Simulation summary

We ran PBEsol+D3 on tetragonal SrCu2S2 in I4/mmm, No. 139 and found that its mean atomic volume is 16.8 Å^3/atom.